vdW-DF-cx run on BaMg₆Zn₂ [P4/mmm] finished: density = 3.13 g/cm³, energy above competing phases = 18 meV/atom, states at Fermi level = 0.54 per eV per atom
DFT-r2SCAN run on Ni₂CuSi₄ [R3̄m] finished: density = 5.28 g/cm³, energy above competing phases = 31 meV/atom, cohesive energy = 4.83 eV/atom, states at Fermi level = 0.23 per eV per atom
rev-vdW-DF2 run on Cs₂Rb₂O [Pbam] finished: density = 2.69 g/cm³, energy above competing phases = 39 meV/atom, states at Fermi level = 0.51 per eV per atom
r2SCAN+rVV10 run on Rb2GeP2 [Ibam] finished: density = 3.34 g/cm³, energy above competing phases = -35 meV/atom, cohesive energy = 3.06 eV/atom
DFT-r2SCAN run on Nb₃AlC₂ [P6₃/mmc] finished: density = 6.79 g/cm³, energy above competing phases = -1 meV/atom, cohesive energy = 6.98 eV/atom, states at Fermi level = 0.24 per eV per atom
r2SCAN+rVV10 run on Ag₂CdSiTe₃S [Cm] finished: density = 5.64 g/cm³, energy above competing phases = 63 meV/atom, cohesive energy = 3.14 eV/atom
DFT-r2SCAN run on Mn₃Co₃Ga₂ [P4̄m2] finished: density = 8.24 g/cm³, energy above competing phases = 3 meV/atom, cohesive energy = 3.93 eV/atom, states at Fermi level = 0.28 per eV per atom
DFT-r2SCAN run on Sc₁₂MgNi₆ [Im3̄] finished: density = 4.08 g/cm³, energy above competing phases = 50 meV/atom, cohesive energy = 4.38 eV/atom, states at Fermi level = 1.23 per eV per atom